DFT results

HSE06 hybrid DFT gives Sr$_{2}$Zn$_{3}$Al (space group Cm) a formation energy per atom of -0.22 eV/atom.